Calculated properties

Within r²SCAN, interstitial oxygen in amorphous indium gallium zinc oxide (In:Ga:Zn = 1:3:6) (at a site where it rests at charge 0 as a peroxide ion, with O bonded to Zn at 1.92 Å, Zn at 1.95 Å, Zn at 2.24 Å, and O bonded to Zn at 1.98 Å, Zn at 2.10 Å) (remark: a learned potential made the glass; not checked against measurements, and a related check on crystals missed; a single hole may be bound too weakly; one site in one model; includes a lasting rearrangement of the glass) is found to have a transition level ε(0/-) measured down from the CBM of 1.63 eV, a transition level ε(-/2-) measured down from the CBM of 0.88 eV, a transition level ε(0/-) measured from the VBM of 0.05 eV and a transition level ε(-/2-) measured from the VBM of 0.79 eV. the aqueous cleavage of the Si-N bond of Si(NH2)3-NHBH2 (a cluster model of SiBN) by HF (3 further explicit waters, etchant at 1 mol/L, associative path) was studied in ωB97M-V/SMD//B3LYP-D4 (remark: this method missed its lab check; probably overstates the barrier, as another protonated group would leave first; ωB97M-V's Si-N barriers are far below those from measured etch rates), where its Gibbs energy of activation at 25 °C taken as the largest increase from the reactants or any preceding minimum equals 93.4 kJ/mol. Within HSE06 on r2SCAN geometries, an O atom (bonded to 2 In and 2 Ga; 2.44 Å from the defect) at an O vacancy holding two H (charge 0; as two H on metals; the missing O was bonded to 1 In and 2 Ga; nearest metals Ga at 2.1 Å, In at 2.1 Å, Ga at 2.4 Å, Ga at 3.2 Å and In at 3.7 Å) in amorphous In-Ga-Zn-O (In:Ga:Zn = 3:2:1) (remark: such values missed their lab check; a learned potential made the glass) is found to have a C_Q(¹⁷O) of 2.87 MHz. Within r2SCAN+rVV10, an F atom (bonded to Hf; accepting an H bond from O; one of 2 alike) of intact adsorbed HfF4 on a-Si2N2O with 1.7 NH2/nm², 3.4 OH/nm² and 3.4 NH/nm² (coverage 0.85 per nm²) (remark: one small patch, and a learned potential made the glass; the surface is metastable, as it has a lower form) is found to have a fluorine–hafnium bond length of 1.97 Å, a length of the hydrogen bond accepted from oxygen, measured between H and the acceptor of 1.96 Å and a height relative to the topmost heavy atom of the surface before adsorption of 0.5 Å. atomic C adsorbed on Al-terminated D023-ZrAl3(110) was studied in rev-vdW-DF2, where its shortest C–Al bond length between adsorbate and surface equals 1.87 Å and its shortest C–Zr bond length between adsorbate and surface equals 2.33 Å. The reaction H(g) + NH2* → NH* + H2(g) (abstraction by a radical) at a surface C atom on otherwise H-passivated C(111) diamond surface (a neighbouring C bears H, 0.88 nm² cell) was studied in transition-state theory on HSE06-D3(BJ)//r2SCAN+rVV10 with a ωB97M-V cluster correction (remark: r2SCAN+rVV10 missed its lab check on barriers), where its log10(rate/s⁻¹) per free site from the gas at 1 Torr, 700 °C equals 2.6, its log10(rate/s⁻¹) per free site from the gas at 1 Torr, 900 °C equals 3.0 and its log10(rate/s⁻¹) per free site from the gas at 1 Torr, 1100 °C equals 3.3. Within rev-vdW-DF2, *AlH2F → *AlH2 + *F on the Al/Ru-terminated RuAl(110) facet (remark: this method missed its lab check; the top lies below the separated reactants or products) is found to have an energy barrier for the surface reaction from the adsorbed initial state of 1.48 eV and a TS energy vs. gas-phase reactant of -2.30 eV. Within r2SCAN on r2SCAN+rVV10 geometries, the adsorbed product of the step O-H* + CoCp2 → O-Co(C5H5)* + CpH on hydroxylated (0001) surface of α-Al2O3 with a bridging OH density of 15.3 nm⁻² (coverage 0.73 per nm²) (remark: the program warned about the relaxation's electronic state; the product may have lower forms) is found to have a change in vacuum level on adsorption (after minus before) of 0.64 eV. The N–Ti complex (N(i)–Ti(Hf)) in monoclinic HfO2 [P21/c] (net spin 0 μB at charge -1 and 1 μB at charge -2, in a metastable form at charge -2) was studied in HISS (remark: one charge is never the lowest (negative U); such values missed their lab check), where its energy released on relaxing charge state -1 from the equilibrium geometry of charge state -2 to its own equals 1.23 eV and its energy released on relaxing charge state -2 from the equilibrium geometry of charge state -1 to its own equals 1.11 eV. Within r²SCAN, the recoil ejection of TiF from the surface of initially clean TiN(100) with 11.2 F atoms added per nm² (kick along the outward normal to the group TiF as a whole, which has 5 Ti-N bonds to the surface and whose Ti lies 1.76 Å below the highest atom, 0.71 nm² cell at 0 K) is found to have a mean length of its Ti-N bonds to the surface before the kick of 2.17 Å, an initial Ti-F bond length within the group of 1.75 Å, a pre-recoil total Bader charge of the fragment of 1.48 e, an atoms-in-molecules (AIM) charge on the kicked Ti before the impulse of 2.04 e and a mean partial charge from Bader analysis on the nitrogen attached to it before momentum transfer of -1.64 e. Within r2SCAN+rVV10, rhenium cluster containing 6 atoms, supported on copper(111) (lowest flat-lying form) is found to have a minimum Re–Re distance within the cluster of 2.28 Å, a distance to the nearest surface Cu atom of 2.51 Å, a cluster net charge from Bader analysis of 0.24 e, a net Hirshfeld spin moment of the cluster of 3.7 Bohr magnetons and an E_adh (vs. isolated cluster at its as-adsorbed geometry, positive if bound) of 13.86 eV. aqueous-phase Si-N cleavage by HF + HCl in Si(NHSiH3)(NH2)2-NH2 (SiN cluster model) (3 further explicit waters, etchant at 1 mol/L, its parts already together, an alternative to the lowest path found, associative path) was studied in ωB97M-V/C-PCM//B3LYP-D4 (remark: this method missed its lab check; ωB97M-V's Si-N barriers are far below those from measured etch rates), where its Gibbs energy of activation at 25 °C taken as the largest increase from the reactants or any preceding minimum equals 31.3 kJ/mol. Within r2SCAN on HSE06 geometries, the F–Al complex (F(O)–Al(Si)) in zircon-type ZrSiO4 (charge -1, spin 1/2, about Cs symmetry, nucleus: O with 1 Si at 1.61 Å and 2 Zr at 2.16 to 2.19 Å, 2.16 Å from the atom with the most spin) is found to have a spin density integrated over the atom's Voronoi cell of 0.037 electrons. Within ωB97M-V/C-PCM//B3LYP-D4, the aqueous cleavage of the Si-N bond of SiF3-NHSiF3 (a cluster model of silicon nitride) by OH⁻ (3 further explicit waters, etchant at 1 mol/L, associative path) (remark: this method missed its lab check; ωB97M-V's Si-N barriers are far below those from measured etch rates) is found to have a Gibbs energy of activation at 25 °C taken as the largest increase from the reactants or any preceding minimum of 84.6 kJ/mol and a log10 of the reaction rate per bond in 1/s from the Eyring equation at 25 °C with 1 M etchant of -2.0. Within rev-vdW-DF2, subsurface interstitial P under the Pd(111) surface (1.7 P atoms/nm², most stable site up to 2.15 Å deep) is found to have a signed vertical distance of P above the clean slab's top atoms of -0.70 Å, a minimum P–Pd interatomic distance of 2.17 Å and a net Bader charge of P of 0.66 e. Within r²SCAN, Cr(i) diffusion in TiB2 [P6/mmm] (remark: not checked against measurements; may not be converged with the cell's size) is found to have a solution energy at the highest saddle point, relative to bulk Cr of 10.31 eV.